Relaxed structures from a DFT study of randomly placed F atoms on Si sites in TiSi (Pnma); 6.2 per 100 lattice sites, or 12% of the Si sites

They can include metastable forms, forms that only their symmetry keeps from distorting, and reference structures, such as a clean host or a free molecule. Many lattices were held, and may come from another functional. Learned potentials proposed many of the starting structures, and made any amorphous part.

A periodic cell (12 F, 84 Si and 96 Ti atoms), relaxed in PBEsol with the lattice free:
192
Lattice="-12.8879 0.0086 -0.049 0.0095 -14.4073 -0.03 0.056 0.031 14.9712" pbc="T T T"
Ti -11.774 -6.385 0.512
Ti -11.782 -13.39 0.564
Si -3.474 -11.603 0.572
Ti -5.324 -9.889 0.564
Si -3.393 -8.251 0.629
Si -9.893 -8.106 0.645
Ti -5.286 -2.703 0.572
Ti -11.743 -2.609 0.608
Ti -5.222 -13.472 0.691
Si -9.881 -11.709 0.662
Ti -11.668 -9.955 0.706
Ti -5.158 -6.351 0.715
Si -10.024 -4.496 0.716
Si -3.438 -4.492 0.711
Si -9.945 -0.857 0.683
Si -3.491 -0.899 0.725
F -0.329 -11.624 0.877
F -0.361 -5.138 1.293
Si -6.702 -11.692 1.721
Si -6.711 -8.09 1.726
Si -6.697 -4.512 1.677
Si -6.699 -0.892 1.724
Ti -8.503 -13.51 1.798
Ti -2.088 -13.456 1.805
Ti -8.493 -9.891 1.783
Si -0.211 -8.144 1.825
Ti -8.546 -6.29 1.807
Ti -2.023 -6.343 1.776
Ti -8.514 -2.692 1.778
Si -0.274 -0.833 1.784
Ti -2.003 -9.995 1.911
Ti -2.1 -2.624 1.875
Ti -10.715 -11.707 3.048
Ti -10.717 -8.192 3.046
Ti -4.313 -8.089 3.047
Si -12.617 -13.391 3.095
Ti -4.278 -11.688 3.052
Ti -4.275 -4.489 3.088
Si -12.65 -2.704 3.096
Ti -4.334 -0.887 3.121
Ti -10.814 -0.847 3.102
Si -6.112 -13.497 3.181
Si -12.55 -9.986 3.156
Si -6.109 -9.891 3.156
Si -6.115 -6.287 3.187
Ti -10.865 -4.502 3.16
Si -6.134 -2.702 3.151
F -12.575 -5.757 3.748
Si -2.914 -13.485 4.223
Si -9.349 -13.437 4.23
Si -9.32 -9.969 4.216
Si -2.907 -6.353 4.237
Si -9.404 -6.316 4.199
Ti -7.644 -4.497 4.167
Si -9.404 -2.678 4.204
Ti -7.491 -11.698 4.279
Si -2.938 -9.819 4.269
Ti -1.048 -8.151 4.278
Ti -7.535 -8.087 4.297
Si -2.943 -2.659 4.27
Ti -7.566 -0.896 4.305
Ti -1.114 -0.867 4.349
Ti -1.115 -11.68 4.357
Ti -1.138 -4.423 4.422
Ti -11.731 -13.485 5.531
Ti -11.673 -6.36 5.524
Ti -11.731 -2.594 5.55
Ti -5.284 -13.488 5.579
Ti -11.691 -9.914 5.552
Ti -5.3 -9.872 5.568
Si -9.886 -8.153 5.625
Ti -5.367 -6.123 5.589
Ti -5.325 -2.779 5.597
Si -3.49 -11.657 5.661
Si -9.979 -4.473 5.698
Si -3.451 -4.497 5.697
Si -3.523 -0.872 5.706
Si -9.922 -0.845 5.668
F -6.635 -4.453 5.847
F -0.408 -5.21 6.241
F -9.895 -11.664 6.444
F -3.328 -8.087 6.534
Si -6.692 -11.682 6.677
Si -0.263 -11.688 6.727
Si -6.68 -8.032 6.701
Ti -2.11 -6.364 6.732
Si -6.703 -0.914 6.731
Si -0.275 -0.86 6.746
Ti -2.086 -13.473 6.802
Ti -8.524 -13.44 6.763
Ti -8.52 -9.932 6.778
Ti -2.086 -9.832 6.779
Si -0.193 -8.082 6.756
Ti -8.582 -6.323 6.796
Ti -8.537 -2.661 6.797
Ti -2.107 -2.626 6.83
Ti -10.723 -8.134 8.017
Si -12.591 -13.477 8.131
Si -6.147 -13.493 8.135
Ti -4.341 -11.677 8.075
Si -12.593 -9.874 8.121
Si -6.153 -9.87 8.144
Si -6.198 -6.166 8.104
Ti -10.804 -4.475 8.123
Ti -4.262 -4.489 8.105
Si -6.163 -2.763 8.134
Si -12.627 -2.699 8.052
Ti -10.792 -0.875 8.076
Ti -4.35 -0.905 8.11
Ti -10.823 -11.674 8.167
Ti -4.403 -8.017 8.193
F -12.474 -5.742 8.647
Si -9.346 -13.493 9.191
Si -2.93 -13.482 9.207
Si -9.333 -9.878 9.196
Si -2.939 -9.867 9.187
Si -9.363 -6.271 9.193
Si -2.833 -6.274 9.203
Si -9.364 -2.669 9.203
Si -2.896 -2.672 9.241
Ti -7.542 -11.681 9.275
Ti -1.139 -11.68 9.278
Ti -7.548 -8.063 9.274
Ti -1.096 -8.11 9.306
Ti -7.538 -0.897 9.313
Ti -1.104 -0.869 9.336
Ti -7.561 -4.458 9.362
Ti -1.035 -4.45 9.389
Ti -11.73 -13.483 10.532
Ti -5.303 -13.483 10.522
Ti -11.715 -9.876 10.505
Ti -5.286 -6.26 10.511
Ti -11.728 -6.215 10.544
Ti -11.756 -2.653 10.547
Ti -5.3 -9.866 10.558
Si -9.937 -8.063 10.621
Ti -5.303 -2.688 10.581
Si -9.915 -11.676 10.66
Si -3.511 -11.675 10.685
Si -3.499 -8.064 10.719
Si -3.459 -4.478 10.673
Si -9.931 -4.449 10.673
Si -9.935 -0.884 10.674
Si -3.498 -0.877 10.683
Ti -1.959 -9.87 11.618
Ti -8.521 -13.491 11.733
Si -6.709 -11.714 11.675
Si -0.216 -11.654 11.668
Si -0.161 -8.115 11.718
Si -6.693 -8.015 11.685
Ti -2.077 -13.472 11.789
Ti -8.494 -9.857 11.763
Ti -8.537 -6.269 11.758
Ti -2.039 -6.292 11.808
Si -6.651 -4.558 11.785
Si -0.251 -4.466 11.778
Ti -8.467 -2.676 11.79
Ti -2.061 -2.671 11.815
Si -0.266 -0.867 11.756
Si -6.657 -0.812 11.772
Ti -10.747 -11.66 13.032
Ti -10.707 -8.049 13.037
Si -12.573 -13.431 13.104
Ti -4.518 -11.887 13.094
Si -6.063 -9.87 13.1
Ti -4.489 -7.888 13.131
Si -12.56 -6.319 13.116
Ti -10.777 -4.469 13.088
Ti -4.25 -4.438 13.087
Si -6.118 -2.684 13.14
Ti -10.778 -0.851 13.095
Ti -4.274 -0.946 13.093
Si -12.586 -2.658 13.175
F -2.221 -9.864 13.539
F -6.051 -13.268 13.901
F -5.978 -6.497 13.919
F -12.766 -9.97 14.045
Si -9.303 -13.457 14.134
Ti -1.226 -11.625 14.097
Si -2.918 -13.489 14.201
Ti -7.463 -11.679 14.245
Si -9.322 -9.868 14.167
Ti -7.464 -8.051 14.246
Si -9.305 -6.258 14.168
Si -2.838 -6.323 14.233
Si -9.341 -2.658 14.21
Si -2.819 -2.68 14.235
Ti -1.023 -8.198 14.292
Ti -7.539 -4.46 14.272
Ti -7.505 -0.846 14.276
Ti -1.078 -0.827 14.348
Ti -1.043 -4.544 14.355

A periodic cell (12 F, 84 Si and 96 Ti atoms), relaxed in PBEsol with the lattice free:
192
Lattice="-12.949 -0.0053 -0.0158 -0.0163 -10.7254 -9.9856 0.0076 -10.7299 9.9905" pbc="T T T"
Si -6.79 -11.638 -8.192
Ti -2.189 -9.632 -8.17
Ti -8.602 -9.861 -8.119
Ti -4.393 -11.628 -6.862
Si -12.733 -9.977 -6.861
Ti -10.887 -8.106 -6.852
Si -12.705 -13.318 -6.794
Ti -10.804 -11.651 -6.831
Si -6.195 -13.418 -6.744
Si -6.193 -9.862 -6.702
Ti -4.534 -7.983 -6.444
F -2.814 -9.189 -6.264
F -2.729 -6.825 -6.229
Si -9.406 -13.435 -5.702
Si -2.973 -13.386 -5.72
Si -9.441 -9.849 -5.707
Ti -1.1 -8.071 -5.704
Si -9.487 -6.28 -5.719
Ti -7.588 -15.218 -5.594
Ti -1.163 -15.194 -5.626
Ti -7.627 -11.639 -5.61
Ti -7.654 -8.04 -5.582
Ti -1.143 -11.641 -5.541
Ti -11.806 -13.435 -4.392
Ti -5.337 -13.431 -4.351
Si -3.528 -11.522 -4.359
Ti -11.874 -9.838 -4.394
F -4.164 -7.979 -4.414
Ti -11.906 -6.208 -4.359
Si -3.534 -15.239 -4.303
Si -10.012 -11.642 -4.256
Ti -5.42 -9.787 -4.313
Si -10.061 -8.059 -4.256
Ti -5.427 -6.245 -4.304
Si -10.004 -15.218 -4.237
F -0.353 -4.578 -3.986
Ti -8.605 -17.023 -3.163
Si -6.688 -15.346 -3.164
Si -0.282 -15.131 -3.188
Ti -2.171 -13.42 -3.18
Si -0.236 -11.728 -3.156
Si -6.769 -11.642 -3.219
Si -6.852 -8.011 -3.168
Si -0.381 -8.012 -3.246
Ti -2.154 -17.018 -3.137
Ti -8.553 -13.464 -3.133
Ti -2.031 -9.944 -3.105
Ti -8.59 -9.849 -3.134
Ti -8.656 -6.285 -3.111
Ti -1.866 -5.959 -3.059
Ti -10.857 -18.782 -1.875
Ti -10.849 -15.225 -1.862
Ti -4.32 -15.218 -1.876
Ti -10.834 -11.621 -1.858
Ti -4.378 -11.628 -1.899
Ti -10.849 -8.046 -1.854
Ti -4.401 -8.006 -1.916
Si -6.211 -6.145 -1.86
Ti -10.802 -4.466 -1.875
Ti -4.297 -4.441 -1.891
Si -12.678 -16.969 -1.818
Si -6.174 -13.472 -1.788
Si -12.665 -9.858 -1.818
Si -6.19 -9.82 -1.771
Si -12.629 -6.217 -1.767
Si -12.688 -2.724 -1.848
Ti -4.621 -18.643 -1.717
Si -6.134 -2.662 -1.723
F -6.054 -17.263 -0.863
F -12.722 -13.437 -0.949
Si -9.394 -17.029 -0.762
Si -2.95 -13.421 -0.763
Si -2.949 -9.83 -0.761
Si -2.914 -6.239 -0.76
Si -9.43 -20.585 -0.72
Si -2.912 -17.072 -0.676
Ti -7.602 -15.26 -0.674
Ti -1.093 -15.153 -0.656
Si -9.42 -13.436 -0.745
Ti -1.101 -11.682 -0.662
Ti -7.605 -11.649 -0.676
Si -9.406 -9.83 -0.743
Ti -1.124 -8.05 -0.668
Si -9.429 -6.185 -0.69
Si -9.438 -2.746 -0.715
Si -2.94 -2.654 -0.711
Si -3.053 -20.363 -0.643
Ti -7.541 -18.79 -0.611
Ti -1.059 -18.78 -0.647
Ti -7.613 -8.004 -0.637
Ti -7.555 -4.442 -0.639
Ti -1.091 -4.447 -0.603
Ti -7.611 -0.931 -0.602
Ti -11.841 -20.696 0.601
Ti -5.415 -20.605 0.625
Ti -11.805 -17.008 0.597
Ti -5.306 -13.459 0.617
Ti -11.796 -9.835 0.603
Ti -5.323 -9.818 0.619
Ti -5.317 -6.25 0.596
Ti -11.782 -6.221 0.64
Ti -11.889 -2.563 0.606
Si -10.007 -18.811 0.723
Si -9.97 -15.237 0.701
Si -3.458 -15.237 0.726
Ti -11.734 -13.416 0.74
Si -9.963 -11.62 0.712
Si -3.509 -11.624 0.7
Si -9.987 -8.013 0.703
Si -3.504 -8.029 0.686
Si -3.485 -4.449 0.732
Ti -5.281 -2.644 0.69
Si -9.97 -0.952 0.733
Si -3.482 -0.801 0.723
Ti -5.079 -17.191 0.882
F -0.216 -0.951 0.881
F -9.924 -4.517 1.552
Si -0.215 -18.829 1.745
Si -6.714 -15.272 1.714
Si -6.75 -11.627 1.692
Si -0.279 -8.032 1.736
F -3.565 -18.56 1.759
Ti -2.042 -17.067 1.821
Si -0.275 -15.202 1.752
Ti -8.547 -13.446 1.815
Si -0.297 -11.619 1.765
Ti -8.569 -9.816 1.834
Si -6.754 -8.034 1.752
Ti -8.589 -6.203 1.846
Ti -2.084 -6.233 1.846
Si -6.722 -4.476 1.759
Si -0.262 -4.409 1.788
Si -6.773 -18.81 1.865
Ti -8.593 -17.023 1.873
Ti -2.119 -13.418 1.879
Ti -2.115 -9.827 1.853
Ti -8.591 -2.77 1.851
Ti -2.084 -2.606 1.873
Ti -10.851 -15.22 3.1
Ti -4.385 -15.186 3.135
Si -6.177 -13.419 3.136
Ti -10.867 -11.614 3.108
Ti -4.352 -11.619 3.119
Ti -4.373 -8.051 3.074
Ti -10.85 -8.029 3.104
Ti -4.346 -4.475 3.131
Si -12.649 -17.002 3.185
Si -12.667 -13.408 3.238
Si -12.664 -9.829 3.185
Si -6.187 -9.849 3.192
Si -12.671 -6.256 3.202
Si -6.176 -6.27 3.227
Ti -10.909 -4.449 3.248
Si -6.218 -16.951 3.321
Ti -7.706 -15.167 4.235
Ti -1.191 -15.177 4.223
Si -9.499 -13.411 4.219
Ti -7.697 -11.641 4.178
Si -9.453 -9.829 4.239
Si -2.975 -13.405 4.282
Ti -1.172 -11.592 4.33
Si -3.02 -9.739 4.339
Ti -7.607 -8.084 4.338
Ti -1.107 -8.053 4.318
Si -9.408 -6.267 4.265
Si -2.956 -6.333 4.272
Si -3.517 -15.295 5.628
Ti -11.846 -13.456 5.629
Ti -5.285 -13.373 5.618
Ti -5.518 -10.074 5.623
Ti -11.821 -9.859 5.59
Ti -5.27 -6.359 5.607
Ti -11.818 -6.252 5.604
Si -10.01 -15.199 5.723
Si -9.993 -11.636 5.703
Si -3.509 -11.572 5.739
Si -10.021 -8.055 5.705
F -6.804 -11.937 5.921
F -6.91 -14.617 5.977
F -3.51 -7.957 6.626
Si -0.312 -11.633 6.724
Si -0.284 -8.042 6.728
Ti -8.479 -13.414 6.812
Ti -2.134 -13.394 6.85
Si -6.745 -8.067 6.758
Ti -8.621 -9.81 6.856
Ti -2.138 -9.757 6.866
Ti -10.818 -11.645 8.098
Si -6.246 -9.944 8.133
Ti -4.328 -11.589 8.152
Si -12.643 -9.843 8.154
Ti -1.224 -11.55 9.198

A periodic cell (12 F, 84 Si and 96 Ti atoms), relaxed in PBEsol with the lattice free:
192
Lattice="6.4629 -10.7622 -0.006 12.9073 7.1635 0.0342 0.0259 0.024 15.0059" pbc="T T T"
Ti 7.617 -9.826 0.626
Ti 14.052 -6.173 0.643
Ti 7.597 -2.716 0.566
Ti 7.592 0.957 0.565
Si 9.472 -8.081 0.738
Si 2.954 -4.489 0.711
Si 9.443 -4.471 0.743
Si 15.909 -4.387 0.732
Ti 13.956 -2.762 0.675
Si 15.902 -1.005 0.687
Si 2.961 -0.869 0.735
Si 9.357 -0.881 0.729
Ti 14.075 0.852 0.663
Ti 14.049 4.483 0.667
Ti 7.683 -6.268 0.796
Si 9.412 2.704 0.764
F 12.703 -4.54 0.963
Ti 4.512 0.899 1.719
Si 6.202 -8.051 1.801
Si 6.215 -4.402 1.825
Ti 4.372 -2.665 1.802
Si 6.282 -0.913 1.758
Si 12.642 -0.93 1.809
Si 6.27 2.705 1.799
Si 12.633 2.676 1.772
Si 12.652 6.291 1.805
Ti 4.374 -6.263 1.857
Ti 10.873 -6.27 1.877
Ti 17.316 -2.679 1.926
Ti 10.759 -2.642 1.909
Ti 10.813 0.873 1.858
Ti 10.823 4.491 1.886
Ti 8.554 -8.001 3.147
Ti 8.633 -4.471 3.149
Ti 8.472 -1.022 3.11
Ti 2.087 -0.908 3.132
Ti 15.022 -0.914 3.144
Si 6.822 -9.847 3.242
Si 13.206 -6.247 3.246
Ti 15.061 -4.493 3.176
Si 13.192 -2.772 3.199
Si 13.23 0.896 3.231
Ti 8.574 2.693 3.158
Ti 15.033 2.706 3.158
Si 6.758 -6.213 3.265
Si 13.197 4.47 3.253
F 4.313 0.824 3.678
F 6.778 -2.649 4.068
F 6.628 0.991 4.145
Si 3.581 -2.616 4.236
Ti 5.347 -8.055 4.348
Si 10.006 -6.29 4.282
Ti 5.367 -4.394 4.346
Si 16.443 -2.691 4.299
Si 9.987 -2.608 4.347
Ti 5.532 -0.895 4.327
Ti 11.846 -0.904 4.34
Si 9.93 0.77 4.264
Si 16.449 0.905 4.287
Ti 5.329 2.633 4.34
Si 9.993 4.475 4.292
Ti 11.788 -4.487 4.405
Ti 11.773 2.65 4.354
Ti 11.793 6.286 4.378
Ti 7.611 -9.864 5.637
Ti 7.645 -6.272 5.648
Ti 14.061 -2.694 5.642
Si 3.022 -0.809 5.649
Ti 14.059 0.907 5.641
Si 9.456 -8.14 5.655
Ti 14.086 -6.321 5.673
Si 2.972 -4.457 5.686
Si 9.436 -4.462 5.724
Si 15.868 -0.89 5.74
Si 9.437 2.639 5.692
Ti 14.082 4.508 5.656
Si 15.869 -4.495 5.751
Ti 7.748 -2.541 5.785
Ti 7.727 0.755 5.78
F 9.194 -0.821 6.478
Si 12.616 -0.896 6.729
Si 6.189 -8.06 6.755
Ti 4.381 -6.245 6.829
Si 12.659 -4.508 6.794
Si 6.22 -4.449 6.752
Si 6.101 -0.894 6.825
Si 6.179 2.67 6.776
Si 12.616 2.693 6.766
Si 12.62 6.268 6.788
Ti 10.834 -6.283 6.851
Ti 4.346 -2.697 6.87
Ti 10.835 -2.691 6.868
Ti 17.282 -2.692 6.872
Ti 10.774 0.85 6.878
Ti 10.799 4.462 6.9
Ti 4.338 0.92 6.965
Ti 8.581 -8.055 8.11
Ti 8.577 -4.479 8.139
Ti 2.098 -0.907 8.073
Ti 15.017 -0.889 8.132
Ti 8.575 2.678 8.084
Ti 15.023 2.693 8.141
Si 6.76 -9.859 8.208
Si 6.754 -6.261 8.208
Ti 15.025 -4.507 8.171
Si 13.205 -2.686 8.22
Si 13.197 0.905 8.21
Si 13.198 4.472 8.247
Si 13.214 -6.314 8.29
Si 6.746 -2.691 8.269
Ti 8.476 -0.878 8.309
Si 6.735 0.895 8.266
Ti 11.714 -0.873 9.245
Si 9.997 -6.274 9.267
Si 9.969 -2.697 9.285
Si 16.434 -2.681 9.252
Si 3.48 -2.625 9.299
Si 3.434 0.817 9.328
Si 16.423 0.9 9.279
Ti 5.344 -8.053 9.351
Ti 5.317 -4.46 9.351
Ti 11.789 -4.481 9.364
Ti 5.333 -0.909 9.38
Si 9.937 0.978 9.391
Ti 5.286 2.622 9.378
Ti 11.79 2.676 9.383
Si 9.943 4.394 9.377
Ti 11.783 6.264 9.384
Ti 7.558 -9.802 10.616
Ti 7.615 -6.263 10.585
Ti 14.031 -2.645 10.628
Ti 7.548 0.867 10.62
Si 9.406 -8.068 10.705
Ti 14.102 -6.273 10.711
Si 2.945 -4.456 10.698
Si 9.398 -4.482 10.73
Si 15.876 -4.483 10.711
Ti 7.584 -2.702 10.66
Si 9.396 -0.898 10.748
Si 15.843 -0.886 10.741
Ti 14.009 0.883 10.663
Ti 14.029 4.452 10.66
F 12.582 -0.718 11.011
F 5.941 2.054 11.293
F 8.272 2.616 11.359
F 3.082 -0.925 11.578
Si 12.651 -4.437 11.746
Si 6.224 -7.945 11.806
Ti 4.327 -6.261 11.83
Si 6.205 -4.568 11.809
Ti 4.367 -2.678 11.838
Ti 17.361 -2.662 11.755
Si 6.204 -0.867 11.848
Ti 11.03 0.677 11.84
Ti 4.292 0.827 11.77
Si 12.581 2.668 11.804
Si 12.68 6.298 11.801
Ti 10.797 -6.213 11.88
Ti 10.793 -2.715 11.884
Ti 10.87 4.546 11.887
Ti 8.624 -8.074 13.108
Ti 8.58 -4.454 13.14
Ti 15.044 -4.416 13.133
Ti 8.597 -0.971 13.125
Si 6.726 -9.772 13.229
Si 13.148 -6.22 13.188
Si 6.727 -2.72 13.202
Si 13.179 -2.586 13.184
Ti 15.118 -0.965 13.201
Si 13.241 0.835 13.247
Ti 15.012 2.686 13.161
Ti 2.053 -0.837 13.251
Ti 8.504 2.831 13.338
Si 13.199 4.49 13.258
F 16.318 -2.729 13.418
F 6.889 1.529 13.686
F 6.729 -6.221 14.096
Si 3.616 0.931 14.21
Si 9.979 0.914 14.223
Si 9.985 -6.254 14.285
Ti 11.76 -4.436 14.259
Si 3.533 -2.681 14.27
Si 9.99 -2.661 14.289
Si 16.435 0.878 14.295
Si 10.011 4.568 14.322
Ti 5.478 -7.864 14.378
Ti 5.379 -4.556 14.356
Ti 5.346 -0.935 14.363
Ti 11.799 -0.88 14.431
Ti 11.786 2.699 14.373
Ti 5.404 2.763 14.414
Ti 11.826 6.325 14.406
